{"formula": "perovskite LaLuO3", "case": "(110) film at +2% biaxial strain, space group Pnma", "xc": "r2SCAN+rVV10", "remark": "not checked against measurements", "average bond length at the La sites [Å]": 2.487, "min. La bond length [Å]": 2.370, "La effective coordination number": 5.7, "maximum displacement d_max of La from its ideal site [Å]": 0.31, "average bond length at the Lu sites [Å]": 2.199, "min. Lu bond length [Å]": 2.175}